Computed values

| crystal | symmetry | method | result |
|---|---|---|---|
| Co4HfAs2 | P42/mnm, #136 | DFT-r2SCAN | states at Fermi level with spin-orbit coupling 0.34 per eV per atom |
| Cs6Au2O | P21/c | DFT-r2SCAN | states at Fermi level with spin-orbit coupling 0.64 per eV per atom |
| Ta2TiB2 | P4/mbm, #127 | DFT-r2SCAN | states at Fermi level with spin-orbit coupling 0.59 per eV per atom; cohesive energy with spin-orbit coupling 7.14 eV/atom |
| Sn3IrLa3Ge2 | P-62m, #189 | DFT-r2SCAN | states at Fermi level with spin-orbit coupling 0.57 per eV per atom |
| Pt3Ca2 | Cmce, #64 | DFT-r2SCAN | states at Fermi level with spin-orbit coupling 0.27 per eV per atom; cohesive energy with spin-orbit coupling 4.88 eV/atom |
| Hf3Mo3AsP2 | P-62m | DFT-r2SCAN | states at Fermi level with spin-orbit coupling 0.35 per eV per atom |
| SnRb2I5 | Cm, #8 | r²SCAN+rVV10 | states at Fermi level with spin-orbit coupling 0.22 per eV per atom |
| Hf3Mn2Ru | Cmmm | DFT-r2SCAN | states at Fermi level with spin-orbit coupling 0.52 per eV per atom; cohesive energy with spin-orbit coupling 5.41 eV/atom |
| Sn2GaHf6 | P-62m, #189 | DFT-r2SCAN | states at Fermi level with spin-orbit coupling 0.50 per eV per atom |
| MgSnBi2 | I-42d | r²SCAN+rVV10 | states at Fermi level with spin-orbit coupling 0.03 per eV per atom |
| PtPd12Mn3 | P4/mmm, #123 | DFT-r2SCAN | states at Fermi level with spin-orbit coupling 0.89 per eV per atom |
| Au3Sc | Pmmn, #59 | DFT-r2SCAN | states at Fermi level with spin-orbit coupling 0.39 per eV per atom |
| Ga3Ta2Zr4C3 | C2/c, #15 | DFT-r2SCAN | states at Fermi level with spin-orbit coupling 0.30 per eV per atom |
| Ga3Au4PdBa2 | P-4m2, #115 | DFT-r2SCAN | states at Fermi level with spin-orbit coupling 0.44 per eV per atom |
| Zn2PtTi2 | I4/mmm, #139 | DFT-r2SCAN | states at Fermi level with spin-orbit coupling 0.42 per eV per atom; cohesive energy with spin-orbit coupling 3.99 eV/atom |
| Ti8GeBi2 | C2/m, #12 | DFT-r2SCAN | states at Fermi level with spin-orbit coupling 0.66 per eV per atom |
| W2MnFe5B2 | P4/mbm | DFT-r2SCAN | states at Fermi level with spin-orbit coupling 0.65 per eV per atom; cohesive energy with spin-orbit coupling 5.41 eV/atom |
| ZnAu8 | Immm, #71 | DFT-r2SCAN | states at Fermi level with spin-orbit coupling 0.31 per eV per atom |
| Zn2AuSr5 | I4/mcm, #140 | DFT-r2SCAN | states at Fermi level with spin-orbit coupling 0.75 per eV per atom |
| ordered SrAg2Sb1.5As0.5 | P-4m2, #115 | r²SCAN+rVV10 | states at Fermi level with spin-orbit coupling 0.30 per eV per atom |
| CrMo4W7 | P1, #1 | DFT-r2SCAN | states at Fermi level with spin-orbit coupling 0.44 per eV per atom |
| InCu2Bi2O4Se2 | I4/mmm, #139 | r²SCAN+rVV10 | states at Fermi level with spin-orbit coupling 0.19 per eV per atom |
| MnCrNbTa | P4mm, #99 | DFT-r2SCAN | states at Fermi level with spin-orbit coupling 0.48 per eV per atom; cohesive energy with spin-orbit coupling 5.12 eV/atom |
| IrNi3La2As4 | P-4m2, #115 | DFT-r2SCAN | states at Fermi level with spin-orbit coupling 0.37 per eV per atom |
| Ir4Ru5Nb4 | I4/m, #87 | DFT-r2SCAN | states at Fermi level with spin-orbit coupling 0.61 per eV per atom; cohesive energy with spin-orbit coupling 6.64 eV/atom |
| AlFe14W | P4/mmm, #123 | DFT-r2SCAN | states at Fermi level with spin-orbit coupling 0.52 per eV per atom; cohesive energy with spin-orbit coupling 4.74 eV/atom |
| HgY | Pm-3m, #221 | DFT-r2SCAN | states at Fermi level with spin-orbit coupling 0.66 per eV per atom |
| GaPtMnCr | F-43m, #216 | DFT-r2SCAN | states at Fermi level with spin-orbit coupling 0.70 per eV per atom |
| Ba4TeAt4 | C2/m, #12 | r²SCAN+rVV10 | states at Fermi level with spin-orbit coupling 0.48 per eV per atom |
| Bi2PdRhSr2 | Ibam, #72 | r²SCAN+rVV10 | states at Fermi level with spin-orbit coupling 0.71 per eV per atom |
| Ir11Mg6B6 | Pmmm, #47 | DFT-r2SCAN | states at Fermi level with spin-orbit coupling 0.18 per eV per atom; cohesive energy with spin-orbit coupling 5.62 eV/atom |
| Bi2InMgRb | I-4m2, #119 | r²SCAN+rVV10 | states at Fermi level with spin-orbit coupling 0.03 per eV per atom |